Simulation summary

bare Mo(110) versus α-cristobalite SiO2(101) with 4.9 single silanols per nm², initial uptake of MoOCl4 with no inhibitor, gas-phase precursor at a pressure of 10 Pa; transition-state theory on optB88-vdW//r2SCAN+rVV10 (no better than guessing on published processes) (remark: r2SCAN+rVV10 missed its lab check on sticking probabilities; first steps on ideal surfaces, not a film's selectivity; the limits are for a further step that takes 1 s or no time; this approach missed its lab check on selectivity; uptake on Mo(110) may be too high; uptake on hydroxylated cristobalite may be too low); lower limit of log10 of the uptake rate on Mo(110) over that on hydroxylated cristobalite (250 °C) 0.9; lower limit of log10 of the uptake rate on Mo(110) over that on hydroxylated cristobalite (400 °C) 1.6; upper limit of log10 of the uptake rate on Mo(110) over that on hydroxylated cristobalite (250 °C) 2.1; upper limit of log10 of the uptake rate on Mo(110) over that on hydroxylated cristobalite (400 °C) 2.6